First-principles data

HSE06-D3//r2SCAN+rVV10 predicts that SF6 adsorbate on a clean wurtzite ZnO(10-10) slab (molecular adsorbate, areal density 0.75 nm⁻²) (remark: not checked against measurements) has an adsorption energy, defined as E(adsorbate/surface) − E(surface) − E(free adsorbate) of -0.30 eV.
RPBE-D3//r2SCAN+rVV10 gives O2/F-covered GaN(0001), 3 F per 4 top Ga (molecular adsorbate, areal density 0.95 nm⁻²) (remark: not checked against measurements; the slab has an unscreened polarization field) an adsorption energy, defined as E(adsorbate/surface) − E(surface) − E(free adsorbate) of 0.06 eV.